DFT results

According to r²SCAN+rVV10, the (110) surface of simple cubic BaBiO₃ has a specific surface energy of 0.68 J/m2. According to r²SCAN+rVV10, the (001) surface of tetragonal TiNbS (#129) has a specific surface energy of 0.31 J/m2. According to r²SCAN+rVV10, the (110) surface of cubic Cs₂MgCdBr₆ (#225) has a specific surface energy of 0.36 J/m2. According to r²SCAN, the (100) surface of orthorhombic Ge₃AsP₃ (#62) has a specific surface energy of 0.33 J/m2. At the r²SCAN level, the (001) surface of orthorhombic Ag₂WO₄ (#58) shows a specific surface energy of 0.32 J/m2. According to r²SCAN+rVV10, the (001) surface of orthorhombic Er₂HfS₅ (#62) has a specific surface energy of 0.72 J/m2. At the r²SCAN+U level, the (100) surface of orthorhombic FePt₂TaO₈ (#71) shows a specific surface energy of 1.28 J/m2. According to r²SCAN, the (130) surface of tetragonal ScTi₄C₄O (#87) has a specific surface energy of 1.58 J/m2. At the r²SCAN level, the (001) surface of orthorhombic DyAlB₄ (#65) shows a specific surface energy of 2.01 J/m2. According to r²SCAN+rVV10, the (110) surface of LaC2 (Immm) has a specific surface energy of 1.25 J/m2. According to r²SCAN+rVV10, the (101̄1) surface of trigonal MoTe₃O₉ (#159) has a specific surface energy of 0.64 J/m2. According to r²SCAN, the (010) surface of monoclinic PtGaIrTeS₂ (#4) has a specific surface energy of 0.92 J/m2. At the r²SCAN+D3 level, the (211) surface of (NO)(BF4) (P212121) shows a specific surface energy of 0.22 J/m2. At the r²SCAN+rVV10 level, the (110) surface of tetragonal RbKNaAlH₂F₄ (#131) shows a specific surface energy of 0.53 J/m2. According to r²SCAN, the (102̄) surface of monoclinic CdZnS₄ (#14) has a specific surface energy of 0.40 J/m2. At the r²SCAN level, the (001) surface of Na8InGa17(N3)8N18 (Pm) shows a specific surface energy of 0.19 J/m2.